DFT (PBE) predicts that cubic Zn3Mo (Pm-3m) has a Poisson's ratio νH in the Hill approximation of 0.267, an isotropic aggregate VP of 5.330 km s⁻¹, a transverse wave speed cT in a polycrystalline solid of 3.003 km s⁻¹ and a Debye temperature ΘD from the average sound velocity of 408.8 K.
optB88-vdW gives SnWTe4 (P-6m2) (remark: without LO-TO splitting) a highest optical phonon frequency at Γ of 218 1/cm.